Computed values

| Compound | Symmetry | Case | Functional | Result |
|---|---|---|---|---|
| CaGeO3 | I41/a, tetragonal | point defect V_O[0], O-rich chemical potentials | r2SCAN | formation enthalpy 3.87 eV |
| HfZr4N4 | I4/m | - | r2SCAN | E_form -1.74 eV per atom |
| CuGaGeS4 | I-4, tetragonal | point defect V_S[0] | r2SCAN+rVV10 | ΔM_tot per vacancy 0.00 μ_B |
| RbUI6 | R-3, rhombohedral | - | r2SCAN+rVV10 | G 5 GPa; modulus of elasticity in tension 12 GPa |